Computed values

Q: What does r²SCAN with HSE06 band edges give for cubic Ba2GaNbO6 in Fm-3m?
A: The p-type pinning energy E_pin(p) − E_VBM is 1.86 eV and the n-type Fermi-level limit below the conduction band edge is 0.80 eV.

Q: What does HSE06 + spin-orbit coupling give for n-type conduction in monoclinic Au3SnP7 in P21/m?
A: The peak thermoelectric power factor per relaxation time at 300 K for a thermopower magnitude of 100 μV/K or more is 5.6 ×10¹⁰ W/(m K² s) and the peak thermoelectric power factor per relaxation time at 900 K for a thermopower magnitude of 100 μV/K or more is 32 ×10¹⁰ W/(m K² s).

Q: What does r²SCAN+rVV10 give for rhombohedral PuNCl in R-3m?
A: The formation energy is -1.97 eV per atom.

Task: estimate the HSE06 + spin-orbit coupling result for holes in Bi4Te3Se3 in R3m.
Answer: S at carrier concentration 1e+18 cm⁻³ and T = 600 K 26 uV/K and S at carrier concentration 1e+19 cm⁻³ and T = 600 K 161 uV/K

Q: What does hybrid DFT (HSE06) give for the W_N defect in orthorhombic Mg3WN4 in Pmn21 (site 2a at 0 0.83 0.14) (remark: further charges may be stable)?
A: The transition level ε(+2/+1) measured down from the CBM is 2.33 eV and the transition level ε(−1/−2) measured down from the CBM is 0.76 eV.

Q: What does DFT (r2SCAN) give for trigonal CsRbAu2Hg2 in P-3m1?
A: The absolute value of the nuclear quadrupole coupling constant of mercury is 308 MHz and the maximum mercury nuclear quadrupole resonance (NQR) frequency is 154 MHz.

Q: What does r²SCAN shifted to the HSE06 gap give for monoclinic Rb2BiF6 in P21/c?
A: The calculated absorption onset relative to the band gap is 0.08 eV, the direct absorption edge (α = 10 μm⁻¹) is 1.63 eV and the maximum theoretical PV efficiency for a 0.5-micrometer-thick absorber (direct absorption only) is 4.2 %.

Q: What does r²SCAN + spin-orbit coupling give for Mg2FeCoGe2 in Ibam?
A: The m_orb(Fe) for M ∥ c is 0.058 Bohr magnetons and the local orbital moment on Fe for spin quantisation along the a axis is 0.064 Bohr magnetons.